Task: estimate the hybrid DFT (HSE06) result for a near-interface O vacancy in SiO2/Si3N4 (at a depth of 0.4 Å in amorphous Si3N4 from interface 2, 2-fold coordinated by Si) (remark: one site in one model; shallow levels aren't counted).
Answer: equilibrium trap charge state with EF at Ev of a-Si3N4 2 e and stable defect charge for the Fermi level at the bottom of the conduction band of amorphous Si3N4 0.00 e